HSE06 on r2SCAN geometries run on cubic Si (Fd-3m), interstitial argon atom at a 30° Shockley partial dislocation, Burgers vector 1/6⟨112⟩, line along ⟨110⟩, glide plane (111), core structure: glide set, with its core atoms paired along the line, one defect per 15.4 Å of line (remark: the same calculation in r2SCAN missed its lab check) finished: segregation energy to the dislocation for charge state 0, sign chosen so that positive means attraction = 4.03 eV
PBEsol on HSE06 geometries run on Si3N4 on the polar faces of Al0.25Ga0.75N, interstitial H (charge -1; 4.6 Å into the Al0.25Ga0.75N from the interface at the N face (000-1) of Al0.25Ga0.75N; nearest its centre are H at 0.0 Å, Al at 1.8 Å and Al at 1.8 Å) in a stack (remark: atoms' shifts narrowly missed their lab check; one small model of the interface) finished: defect-induced Ga 2p BE shift in the initial-state approximation (one atom, 2.6 Å from the defect center) = -0.33 eV, defect-induced Al 2p BE shift in the initial-state approximation (one atom, 2.7 Å from the defect center) = -0.33 eV, defect-induced Ga 2p BE shift in the initial-state approximation (one atom, 3.6 Å from the defect center) = -0.50 eV, average initial-state Al 2p BE shift due to the defect for 2 atoms 3.7 Å from its center = -0.50 eV, defect-induced Ga 2p BE shift in the initial-state approximation (one atom, 3.7 Å from the defect center) = -0.50 eV